First-principles data

r2SCAN predicts that ordered Si2.5Ge0.5P4 [Cc] has an electron band mass of 0.44 m0.